DFT (r2SCAN) run on V_O with added N near the a-SiO2/a-InGaZnO4 interface (model 2), 2.3 angstroms inside the InGaZnO4 (amorphous) from interface 1 (remark: one site in one model; includes a wider rearrangement of the stack; not checked against measurements) finished: binding energy (positive if bound) relative to a free N atom (charge +1 before and after) = 4.48 eV, binding energy (positive if bound) relative to a free N atom (charge 0 before and after) = 4.45 eV
HISS run on V_O–N complex near the a-Al2O3/a-InGaZnO4 interface, 2.0 angstroms inside the Al2O3 (amorphous) from interface 2 (remark: one site in one model; its depth differs with its charge; not checked against measurements) finished: binding energy (positive if bound) relative to a free N atom (charge +1 before and after) = 4.48 eV